DFT-HSE06 run on CuAu-I ordered GaInAs2, +1.6% biaxial strain in the (001) plane finished: theoretical E_gap = 0.59 eV; vs experiment: unstrained Ga0.5In0.5As (alloy, F-43m): band gap = 0.75 eV
DFT-PBEsol run on AlIn4PAs4 (Cm), -2% biaxial strain in the (010) plane finished: theoretical E_gap = 0.25 eV